Calculated properties

ωB97M-V/SMD//B3LYP-D4 with no outer waters predicts that the [Zn(C4H2O4)(H2O)5] species in an aqueous medium (octahedral, singlet, ligand bound by 1 carboxyl O; ligand, in any protonation state: maleate) has a Wiberg bond order from Zn to the ligand's carboxyl O of 0.14, a lowest Wiberg bond order from Zn to water of 0.10 and a highest Wiberg bond order from Zn to water of 0.11. ωB97M-V/SMD//B3LYP-D4 with no outer waters gives aqueous [Zn(C4H4O6)(H2O)5] (octahedral, singlet, ligand bound by 1 carboxyl O, protonated at alcohol O ×2; ligand, in any protonation state: L-tartrate) a Wiberg bond order from Zn to the ligand's carboxyl O of 0.13, a lowest Wiberg bond order from Zn to water of 0.10 and a highest Wiberg bond order from Zn to water of 0.12. ωB97M-V/SMD//B3LYP-D4 with no outer waters gives aqueous [Zn(C2H3O3)(H2O)4]⁺ (octahedral, singlet, ligand bound by 1 alcohol OH and 1 carboxyl O, protonated at coordinated alcohol O; ligand, in any protonation state: glycolate) a Wiberg bond order from Zn to the ligand's carboxyl O of 0.15, a Wiberg bond order from Zn to the ligand's alcohol OH of 0.10, a lowest Wiberg bond order from Zn to water of 0.10 and a highest Wiberg bond order from Zn to water of 0.12.